{"compound": "Al2IrRh", "space_group": "No. 123", "system": "193Ir Mössbauer spectrum", "method": "r2SCAN meta-GGA", "Ir quadrupole splitting [mm/s]": 0.45, "electric field gradient Vzz at Ir [×10²¹ V/m²]": 2.90, "EFG asymmetry parameter η at the Ir site": 0.00}
{"compound": "Mn2NiPd8", "space_group": "No. 12", "method": "r2SCAN + spin-orbit coupling", "orbital magnetic moment of manganese with spins along the b axis [μ_B]": 0.018, "orbital magnetic moment of nickel with spins along the b axis [μ_B]": 0.082, "orbital magnetic moment of manganese with spins along [−0.04 0 1] [μ_B]": 0.017, "orbital magnetic moment of nickel with spins along [−0.04 0 1] [μ_B]": 0.082}
{"compound": "Ba2InNbO6", "space_group": "Fm-3m", "system": "Nb on In's site", "method": "r2SCAN with HSE06 band edges", "remark": "further charges may be stable", "transition level ε(+1/+2) measured from the VBM [eV]": 4.11, "transition level ε(+1/+2) measured down from the CBM [eV]": 1.01, "transition level ε(0/+1) measured from the VBM [eV]": 4.15, "transition level ε(0/+1) measured down from the CBM [eV]": 0.97, "transition level ε(-1/0) measured from the VBM [eV]": 4.17, "transition level ε(-1/0) measured down from the CBM [eV]": 0.95}
{"compound": "Ba2Sr7Ca2", "space_group": "C2/m", "method": "r2SCAN meta-GGA", "plasma frequency ωp [eV]": 0.81, "√⟨v_F²⟩ [×10⁵ m/s]": 1.60, "figure of merit ρ0λ [×10⁻¹⁶ Ω m²]": 131, "ħω_p,min [eV]": 0.51, "largest principal value of ωp [eV]": 1.04, "resistivity × MFP along the best axis [×10⁻¹⁶ Ω m²]": 86.7}